Simulation summary

Calculations on a free-standing ZrO₂ slab (parent phase: tetragonal P42/nmc, orientation: (101), cation layers: 5) (indexed on a 3.6 × 3.6 × 5.2 Å cell, with 4 H2O taken up on each face per 45 Å² cell) with one-shot HSE06 on r²SCAN+rVV10 orbitals and geometries (remark: not checked against measurements; sensitive to the arrangement of H; the k-mesh can miss a band edge) yield an electron affinity E_vac − E_C (bulk E_C, avg. of both faces) of 0.80 eV.
Calculations on a free-standing (010) slab of polar orthorhombic (Pca21) Hf₀.₅Zr₀.₅O₂ with 5 cation layers (polar axis c, Hf and Zr in alternate planes, bare) with HSE06 on r²SCAN+rVV10 geometries (remark: not checked against measurements; the k-mesh can miss a band edge) yield an electron affinity (E_vac − bulk E_C), higher-E_vac face of 3.10 eV and a bulk-referenced electron affinity (lower-vacuum-level side) of 2.79 eV.
With one-shot HSE06 on r²SCAN+rVV10 orbitals and geometries, we obtain for a slab model of the antipolar orthorhombic Pbca HfO₂ (100) surface (free-standing, 6 cation layers) (indexed on a 10.0 × 5.2 × 5.0 Å cell, with 1 × (O added as a peroxide) on each face per 26 Å² cell) (remark: not checked against measurements; the k-mesh can miss a band edge) an electron affinity E_vac − E_C (bulk E_C, avg. of both faces) of 2.52 eV.